Calculated properties

Crystal  Space group  System  Theory  Remark  Result  observed
Fe2Zn  I4/mmm  (103)-oriented surface  r2SCAN+rVV10  -  E_vac − EF 4.75 eV  -
Gd2RhIr  Fm-3m  (110)-oriented surface  r²SCAN  -  surface energy γ 1.35 J m-2  -
LiFeP  P4/nmm  -  r2SCAN, with independent particles  -  extinction coefficient k of the film at 193 nm 1.61; 193 nm refractive index (RI) of the film 1.83; thickness for OD 3 at 193 nm 66 nm  -
Mg2HgSe3  Cc  -  Boltzmann equation in r2SCAN+rVV10  -  average frequency-normalised phonon broadening at 300 K from r2SCAN including dispersion interactions 2.9 %; average lattice thermal conductivity at 300 K from the Boltzmann transport equation with r2SCAN 1.27 W/m-K  -
Ca6MoO8  Fm-3m  (111)-oriented surface  r²SCAN  -  surface energy γ 1.28 J m-2  -
Cu6Zn2Ge  Cmcm  -  linear response in r2SCAN  -  electron-phonon mass enhancement parameter λ at the r2SCAN level 0.34  -
Lu6Te2S  P21/c  (10-1)-oriented surface  r²SCAN  -  surface energy γ 1.05 J m-2  -
Ti2Zn3Al3  Pmmm  -  r2SCAN+rVV10, for the best-conducting or the mean polarisation  above a zero of ε1 at 0.99 eV that is too damped to count  energy ħω_pl of the lowest plasma resonance (highest-conductivity or mean polarisation) 15.97 eV  -
Cd2ZnS3  Imm2  -  perturbation theory (r2SCAN)  -  high-frequency dielectric constant used as input to AMSET 5.5  -
AgSnF6  P-1  -  r2SCAN with the gap of HSE06, with independent particles  -  extinction coefficient k of the film at 365 nm 0.10; 365 nm refractive index (RI) of the film 1.59  -
TbPdCu4  F-43m  -  r²SCAN  -  ΔEf -0.37 eV atom⁻¹  -
BaCu(AsO4)F  P212121  temperature: 300  HSE06  -  four-phonon scattering rate normalized to the total rate for heat-carrying phonons at 300 K (BTE at the HSE06 level) 16.5 %; phonon mean free path at 50% cumulative lattice thermal conductivity at 300 K (BTE, HSE06) 8.8 nm  -
jeppeite (K2Ti6O13)  C2/m  -  r2SCAN+rVV10  -  modulus of rigidity (G) 61 GPa; elastic modulus (E) 158 GPa  Young's modulus 274 GPa (single crystal, 298 K, whisker, along its axis)
Te2O5  P21  temperature: 300  Boltzmann equation in the hybrid HSE06  -  mean phonon thermal conductivity at 300 K from Boltzmann transport with the HSE06 hybrid functional 6.08 W/m-K; HSE06 Boltzmann-transport lattice thermal conductivity κl along the poorest-conducting direction at 300 K 2.71 W/m-K; lattice thermal conductivity anisotropy ratio κ_max/κ_min at 300 K (BTE, HSE06) 3.19; avg. phonon linewidth/frequency (300 K, BTE, HSE06) 1.50 %; coherence (tunnelling) conductivity normalised to total κL at 300 K (HSE06 + BTE) 3.38 %  -
CuPO3F  P-1  -  HSE06+D3  -  calculated band gap 3.93 eV  -
sulvanite-type Cu3TaTe4  -  temperature: 300  r²SCAN  -  phonon thermal conductivity along the c axis at 300 K from r2SCAN Boltzmann transport calculations 4.43 W/m-K  -
AuAsO4  C2/c  -  r²SCAN  -  bulk modulus K 28 GPa  -
Ag2BeSiSe4  I-4  -  r²SCAN  -  mass density 5.29 g/cm3; energy relative to competing phases 17 meV/atom; cohesive energy per atom 3.52 eV atom⁻¹  -
CuIn3Sb2Se2  P-4m2  -  r²SCAN  -  volume 29.7 Å3/atom  -
Y5Te8  C2/m  -  r2SCAN+rVV10  -  total magnetic moment per atom 0.00 μB/atom  -
chalcopyrite CuGaTe2  -  gap: HSE06, wavelength: 420, period: 116, width: 35, height: 172  r2SCAN with the gap of HSE06, with independent particles  -  420 nm refractive index (RI) of the film 3.25; extinction coefficient k of the film at 420 nm 1.37  -
HoRh3Ge7  R-3c  -  r2SCAN, for the best-conducting or the mean polarisation  above a zero of ε1 at 0.33 eV that is too damped to count  energy ħω_pl of the lowest plasma resonance (highest-conductivity or mean polarisation) 18.15 eV  -
TiSe5  Cmcm  -  r2SCAN+D4  -  planar-surface αs 55 %; Q_LSP (−ε′/ε″) at 633 nm 0.14; R(633 nm) 52 %; difference in %R between polarizations (λ = 633 nm) 37 points  -
Mg2Al2S5  P-3m1  -  r²SCAN  -  total magnetic moment per atom 0.00 μB/atom  -